DFT results

| formula | space group | functional | result |
|---|---|---|---|
| monoclinic Mg₄In₃Ga₂ | C2/m | r2SCAN | average atomic basin volume of magnesium from Bader analysis 8.2 Å³; average atomic basin volume of indium from Bader analysis 33.6 Å³; average atomic basin volume of gallium from Bader analysis 31.7 Å³ |
| Sr2Au4In2Ga | I4/mmm | r2SCAN | average atomic basin volume of strontium from Bader analysis 19.1 Å³; average atomic basin volume of gold from Bader analysis 29.2 Å³; average atomic basin volume of indium from Bader analysis 23.6 Å³; average atomic basin volume of gallium from Bader analysis 15.4 Å³ |
| tetragonal TaP | I4₁md | r2SCAN | average atomic basin volume of tantalum from Bader analysis 13.9 Å³; average atomic basin volume of phosphorus from Bader analysis 17.6 Å³ |
| orthorhombic NiTeO₄ | Imma | r2SCAN+U+rVV10 | average atomic basin volume of nickel from Bader analysis 10.3 Å³; average atomic basin volume of tellurium from Bader analysis 9.0 Å³; average atomic basin volume of oxygen from Bader analysis 13.6 Å³ |
| Cs8PI5 | I-4 | r2SCAN+rVV10 | average atomic basin volume of cesium from Bader analysis 41.2 Å³; average atomic basin volume of phosphorus from Bader analysis 52.5 Å³; average atomic basin volume of iodine from Bader analysis 60.1 Å³ |
| monoclinic Nb₅V₃S₂₀ | Cm | r2SCAN+rVV10 | average atomic basin volume of niobium from Bader analysis 11.7 Å³; average atomic basin volume of vanadium from Bader analysis 9.3 Å³; average atomic basin volume of sulfur from Bader analysis 22.5 Å³ |
| trigonal Ba₃GaPu₂O₉ | P3 | r2SCAN+U | average atomic basin volume of barium from Bader analysis 23.0 Å³; average atomic basin volume of gallium from Bader analysis 7.3 Å³; average atomic basin volume of plutonium from Bader analysis 14.6 Å³; average atomic basin volume of oxygen from Bader analysis 13.6 Å³ |
| Zr5CuSb3 | P63/mcm | r2SCAN | average atomic basin volume of zirconium from Bader analysis 16.2 Å³; average atomic basin volume of copper from Bader analysis 18.4 Å³; average atomic basin volume of antimony from Bader analysis 29.2 Å³ |